First-principles data

compound & symmetry & system & theory & remark & E_surf [J m⁻²] \\
\hline
Gd₂Pd₂In (100) & P4/mbm & 3.8 Å thin film & HSE06 hybrid DFT & doubtful: it includes the strain energy of another functional's geometry & 1.2 \\
Al₃As₂Sb (100) & Pmn2₁ & 12.4 Å thin film & sX-LDA & doubtful: it includes the strain energy of another functional's geometry & 0.8 \\
Mn₃Rh (111) & Pm3̄m & 8.2 Å thin film & WC & doubtful: it includes the strain energy of another functional's geometry & 2.8 \\
CuSn₂ (001) & Pnma & 11.7 Å thin film & HSE06 hybrid DFT & doubtful: it includes the strain energy of another functional's geometry & 0.4 \\